Computed values

| compound | space group | case | functional | result |
|---|---|---|---|---|
| Sc2GaY2N5 | I4/mmm | +1% uniaxial deformation along [100] | PBEsol | lattice constant c 22.45 Å; density 5.458 g/cm³; mean distance to the nearest neighbour 2.154 Å; shortest distance from Ga to its first shell of neighbours 2.026 Å; longest distance from Ga to its first shell of neighbours 2.026 Å; mean transverse strain -0.189 % |
| Pb3HfZrTiO9 | P3m1 | - | r2SCAN | hole mass (harmonic mean over directions) 0.718 m_e |
| HfZr3Si4 | Pmm2 | in the HfTi3Si4 lattice | r2SCAN | density of states within about 0.2 eV of the Fermi level 0.387 states/eV per atom |
| WNiP2 | P-3m1 | - | TPSS | calculated band gap 0.00 eV |
| alpha-GeTe | R3m | - | SevenNet-0 (machine-learned potential) | lowest optical phonon at the zone centre (negative if imaginary) 84.18 cm⁻¹ |
| HfZrSnS6 | P3m1 | +2% biaxial strain parallel to (0001), zero out-of-plane strain | HSE06@PBE | calculated band gap 1.83 eV |
| RbCa4AsO3 | P-6m2 | uniaxial [0001] strain of +1.6%, laterally clamped | r2SCAN | energy relative to the unstrained cell 0.914 meV/atom; uniaxial stress, positive in tension 0.777 GPa |
| WMo2ReSe8 | - | 2D sheet | PBE | mean distance to the nearest neighbour 2.526 Å; height between the outermost atoms 3.408 Å; lattice constant a 3.302 Å; lattice constant b 11.61 Å; mean distance from the Se site to its 3 nearest neighbours 2.542 Å |
| SiZr2GeO8 | Pmm2 | - | PBEsol | formation energy -2.57 eV per atom |
| Ag2CdVF8 | I-4 | - | PBE+U | formation energy -2.21 eV per atom |
| Mn2AlSb | P21 | - | MACE-MPA-0 (machine-learned potential) | lowest optical phonon at the zone centre (negative if imaginary) 92.40 cm⁻¹ |
| In4N3P | P-43m | - | PBEsol | Vickers hardness (empirical estimate) 6.308 GPa; longitudinal speed of sound in a polycrystal 5.146 km/s; transverse speed of sound in a polycrystal 2.585 km/s; elastic Debye temperature 331.4 K |